With r2SCAN, we obtain for Fe3AgN (space group No. 221) a Re εr at 633 nm wavelength of 2.4 and an ε″(633 nm) of 20. Calculations on SrSn (space group Cmcm) with r2SCAN yield a Re εr at 633 nm wavelength of 17 and an ε″(633 nm) of 16. With r2SCAN, we obtain for PaSc3Tc3 (space group R3m) a Re εr at 633 nm wavelength of 11 and an ε″(633 nm) of 30. With r2SCAN, we obtain for Sr3Pd2Zn4 (space group C2/m) a Re εr at 633 nm wavelength of -10 and an ε″(633 nm) of 9.9. Calculations on DyCr2Si2 (space group No. 139) with r2SCAN yield a Re εr at 633 nm wavelength of 13 and an ε″(633 nm) of 28. With r2SCAN, we obtain for Sc4GeSiN2 (space group No. 187) a Re εr at 633 nm wavelength of -0.14 and an ε″(633 nm) of 15. With r2SCAN, we obtain for ZrRhIn (space group No. 189) a Re εr at 633 nm wavelength of 12 and an ε″(633 nm) of 26. With r2SCAN, we obtain for La5Pd5Au2 (space group No. 12) a Re εr at 633 nm wavelength of -0.54 and an ε″(633 nm) of 14. Calculations on YMg2Ag (space group No. 63) with r2SCAN yield a Re εr at 633 nm wavelength of -14 and an ε″(633 nm) of 18. With r2SCAN, we obtain for Ni5Pt2Cu (space group I4/mmm) a Re εr at 633 nm wavelength of -17 and an ε″(633 nm) of 20. Calculations on MgScNb2N4 (space group No. 10) with r2SCAN yield a Re εr at 633 nm wavelength of 0.93 and an ε″(633 nm) of 2.1. Calculations on HfPdAl2 (space group No. 63) with r2SCAN yield a Re εr at 633 nm wavelength of 0.93 and an ε″(633 nm) of 24.